| Formula | Space group | Case | Method | Remark | Result |
|---|---|---|---|---|---|
| MgO(111) (hydroxylated, initial bridging OH: 13.1 nm⁻², HCl adsorbed: 4.4 nm⁻²) | - | removal of one surface atom as MgCl2(g), 0.92 nm^2 surface supercell | HSE06//r2SCAN+rVV10 | not checked against measurements; a rebuilt layer, which a real surface needn't reach; an upper bound | removal energy (at the easiest site found, with any ligands taken from the surface) 3.19 eV |
| reaction H2O* + F* → HF* + OH* on Ru(0001) precovered with 11.8 F per nm² | - | cell cross-section 1.02 nm^2 | RPBE//rev-vdW-DF2 | not checked against measurements; an adsorbed state may be short-lived | reaction energy (each species adsorbed separately) 0.66 eV |
| bare monoclinic HfO2(-111) | - | surface O atom (bonded to 3 Hf, and to Hf of the adsorbate; 0.3 Å below the adsorbate-free surface's top heavy atom) beside intact adsorbed HfI4, coverage 0.76 per nm² | r2SCAN on r2SCAN+rVV10 geometries | - | Bader charge of O (ground state) -1.34 e; Bader charge of O (with the core hole, counting its charge) -0.83 e |
| HZO | Pc, No. 7 | O-site C (C(O)), O site, CN = 2 Hf + 2 Zr, ⟨d⟩ = 2.19 Å, M = 0 μB (q = +2) and 1 μB (q = +1), metastable geometry for q = +1 | r2SCAN meta-GGA | it has rearranged away from the named sites; one charge is never the lowest (negative U); the host also self-traps holes; from an extrapolated curve; such barriers missed their lab check, and real ones can be far lower | Marcus capture barrier (hole capture at charge +1) 1.78 eV |
| Al(MeCp)I2 adsorbed on Al-terminated D023-ZrAl3(110) | - | - | RPBE//rev-vdW-DF2 | the same calculation in rev-vdW-DF2 missed its lab check; some starts fell apart, so it may be short-lived | adsorption energy (negative if bound) -1.00 eV; formation energy (against Al(s), CH4(g), HI(g) and H2(g)) 4.27 eV |
| HfSiO4 | I41/amd | Al on Si's site next to Al on Si's site, charge -1, spin 1/2, about Cs symmetry, nucleus: Hf with 8 O at 2.09 to 2.33 Å, 2.33 Å from the atom with the most spin | PBEsol on HSE06 geometries | this charge is never the stable one | net spin on the atom (in its Voronoi cell) -0.007 electrons |
| α-Al2O3 | R-3c | W on Al's site, net spin 3 μB at charge 0 and 2 μB at charge -1 | HSE06 hybrid DFT | a lower electronic state was found; a lower state was found; such values missed their lab check | emission width at 0 K (hole capture at charge -1) 0.70 eV |
| added boron atom in amorphous Ta4N5 | - | in one cell, at the highest saddle of the easiest endless path, with nearby atoms N 1.44, N 1.55, Ta 2.41, Ta 2.47, Ta 2.71 Å away, without zero-point energy | PBEsol on rescaled r2SCAN geometries | not checked against measurements; for H in metallic glasses such barriers are mostly above the measured ones; a learned potential made the glass | activation energy of permeation (per atom, from α-rhombohedral B) 1.66 eV |
| amorphous oxide with a metal composition of In:Ga:Zn = 1:3:2 | - | H atom (neighbours Zn at 1.83 Å (which has 4 O), In at 1.97 Å (5 O); nearest O at 2.42 and 2.52 Å) at interstitial H (charge -1; as H on metal; nearest metals Zn at 1.8 Å, In at 2.0 Å, Zn at 2.6 Å, Ga at 2.8 Å and Ga at 2.9 Å) | HSE06 on r2SCAN geometries | such values missed their lab check, which had only other elements; a learned potential made the glass; usually not the lowest form at this charge | quadrupole coupling C_Q of ²H -0.027 MHz; field-gradient asymmetry η 0.84 |
| alpha-quartz SiO2 | P3221 | F on O's site next to S on O's site, charge 0, spin 1/2, about C1 symmetry, nucleus: O with 2 Si at 1.61 to 1.62 Å, 1.62 Å from the atom with the most spin | HSE06 hybrid DFT | this charge is never the stable one | net p spin on the atom (in its PAW sphere) 0.046 electrons |
| tetragonal molybdenum disilicide | I4/mmm, No. 139 | free-standing 1.19 nm thick (101) film, 12-atomic-layer slab, both surfaces Si-terminated, unrelaxed spacing of 0.99 Å to the subsurface Mo layer, ordered F adlayer (7.4 atoms/nm²) on the top surface, T = 300 K, transport along [010] | RPBE on rescaled r2SCAN geometries | not checked against measurements | ballistic conductance per width 4.41 G₀/nm; ballistic conductance per cross-sectional area 0.286 ×10¹⁵ S/m²; ratio to the bulk's ballistic conductance per area 2.56; ratio to the bulk's conductivity (at the same constant relaxation time) 1.74; ratio to the clean film's ballistic conductance (along the same crystal direction) 0.589 |
| rhodium interstitial in amorphous GeO2 | - | q = +1, midgap Fermi level, mean over the most stable site in each supercell | PBEsol on r2SCAN geometries | not checked against measurements; a learned potential made the glass; this method may prefer other sites | solution energy (against bulk Rh) 2.26 eV; solution energy (against a free Rh atom) -4.42 eV |
| Si-alloyed polar Pca2₁ Hf0.25Zr0.75O2 with Si on 6.25% of cation sites | - | zero stress, single Zr23Hf7Si2O64 SQS cell, homogeneous polarization switching with polar and spacer layers interchanged | DFT-LDA | not checked against measurements; a more distorted form of the stress-free polar phase is lower | switching barrier 17.7 meV per formula unit; energy of the reversed state relative to the start, with the dopants left in place 1.1 meV per formula unit; spontaneous polarization (half the charge switched along c) 43.7 μC/cm² |
| amorphous indium gallium oxide with an atomic In:Ga ratio of 1:2 | - | O atom (bonded to 1 In and 2 Ga at 1.83 to 2.20 Å), no defects, quench #7 | LAK on r2SCAN geometries | such values missed their lab check; a learned potential made the glass | quadrupole coupling C_Q of ¹⁷O 5.08 MHz |
| cubic tantalum | Im-3m, No. 229 | interstitial Ta at the ⟨100⟩ edge dislocation, b = ⟨100⟩, line direction ⟨011⟩, slip plane (011), defect spacing of 9.3 Å along the line | DFT (PBEsol) | - | distance of its best site from the core's centre 1.4 Å; excess Voronoi volume of its best site in the clean core 9.4 % |
| amorphous In-Ga-Zn oxide (In:Ga:Zn = 3:1:2) | - | O atom (bonded to 1 In, 1 Ga and 1 Zn; 3.14 Å from the defect) at an O vacancy holding one H (charge -1; as H on metal; the missing O was bonded to 1 In and 2 Zn; nearest metals Zn at 1.8 Å, In at 1.9 Å, Zn at 1.9 Å, In at 3.1 Å and Ga at 3.5 Å) | r2SCAN meta-GGA | such values missed their lab check; a learned potential made the glass; it may ionize in a larger cell; metals trap two of the electrons, and in HSE06 such forms are almost never as stable as charge +1 | quadrupole coupling C_Q of ¹⁷O 5.20 MHz; field-gradient asymmetry η 0.89 |
| gaseous V(O)Et3 | - | name: triethyloxovanadium | G0W0@ωB97X-D3(BJ)//ωB97X-D3(BJ) | not checked against measurements | binding energy of occupied level 7 (counted from the highest, with levels of like energy grouped) 13.2 eV; binding energy of occupied level 8 (counted from the highest, with levels of like energy grouped) 14.5 eV; binding energy of occupied level 9 (counted from the highest, with levels of like energy grouped) 14.5 eV; binding energy of occupied level 10 (counted from the highest, with levels of like energy grouped) 15.0 eV; binding energy of occupied level 11 (counted from the highest, with levels of like energy grouped) 15.5 eV; binding energy of occupied level 12 (counted from the highest, with levels of like energy grouped) 20.0 eV |
| the aqueous cleavage of the Si-O bond of Si(OH)F2-OSi(OH)3 (a cluster model of SiO2) by HO2⁻ (keeping its O-O bond) | - | 3 further explicit waters, etchant at 1 mol/L, associative path | ωB97M-V/SMD//B3LYP-D4 | this method missed its lab check | Gibbs energy of the third intermediate relative to the separated reactants (adduct, 25 °C) 2.3 kJ/mol; Gibbs energy of the product complex relative to the separated reactants (25 °C) -42.3 kJ/mol |
| the gas-phase ion-pair formation e⁻ + Mg(NMe2)(OH) → Mg(OH)⁻ + NMe2⁺ (rearranged) + e⁻ | - | - | B2GP-PLYP-D3(BJ)//ωB97X-D3(BJ) | not checked against measurements | thermochemical threshold energy at 0 K 7.52 eV |
| 4H-SiC | P63mc | Mg on Si's site next to Si on C's site, on the quasi-cubic site of C and the quasi-cubic site of Si, net spin 1 μB at charge +3 and 2 μB at charge +2 | HSE06 + one-dimensional multiphonon theory | it has rearranged away from the named sites; one charge is never the lowest (negative U); one vibration describes it poorly; from an extrapolated curve; the repulsion is overstated; depends on where the coupling is taken; such values missed their lab check badly, and real capture can be far faster | direct multiphonon capture cross-section at 300 K (hole capture at charge +2) 1.8e-23 cm²; direct multiphonon capture cross-section at 450 K (hole capture at charge +2) 1.4e-22 cm²; direct multiphonon capture coefficient at 300 K (hole capture at charge +2) 1.6e-16 cm³/s; activation energy of the capture cross-section near 300 K (hole capture at charge +2) 0.13 eV |
| zinc-blende indium phosphide | F-43m, No. 216 | In-site Na (Na(In)), S = 1/2 center, net charge -1, symmetry ~C3v | PBEsol on HSE06 geometries | - | net spin on all the In atoms 0.04 electrons; net spin on all the Na atoms 0.04 electrons; net spin on all the P atoms 0.92 electrons |
| amorphous In-Ga-Zn oxide (In:Ga:Zn = 2:1:1) | - | H atom (neighbours In at 1.78 Å (which has 3 O), In at 2.12 Å (5 O); nearest O at 2.61 and 2.70 Å) at an O vacancy with one H 2.3 Å away (charge 0; as H on metal; the missing O was bonded to 4 In; the metals nearest to the vacant site are In at 1.9 Å, In at 2.3 Å, In at 2.6 Å, In at 2.8 Å and In at 3.5 Å) | LAK on r2SCAN geometries | not checked against measurements; a learned potential made the glass; this form is never the stable one in HSE06 | isotropic ¹H hyperfine coupling 40.4 MHz; principal ¹H hyperfine value (smallest in size) 38.7 MHz; principal ¹H hyperfine value (middle in size) 39.0 MHz; principal ¹H hyperfine value (largest in size) 43.4 MHz |
| monoclinic ZrO2 | P21/c | Cl on O's site next to Sc on Zr's site, charge 0, on the O site with 3 Zr at 2.05 to 2.16 Å, atom: Sc with 6 O at 2.03 to 2.56 Å and 1 Cl at 2.39 Å, part of the defect | HSE06 ΔSCF on r2SCAN geometries | such values missed their lab check, which had only other elements | core-level Sc 2p binding-energy shift (relative to Sc on Zr's site at charge -1) 0.13 eV |
| the reaction Pt(CH3)3Cp(g) + CH3CH(CH3)OH(g) → Pt(s) + CH3C(CH3)O(g) + 4 C2H2(g) + 4 H2(g) | - | - | optB88-vdW//rev-vdW-DF2 | this method missed its lab check, putting depositions too far uphill | electronic reaction energy 9.11 eV; reaction free energy with each gas at 1 bar (200 °C) 3.28 eV; reaction free energy with each gas at 1 bar (300 °C) 2.30 eV; reaction free energy with each gas at 1 bar (400 °C) 1.31 eV |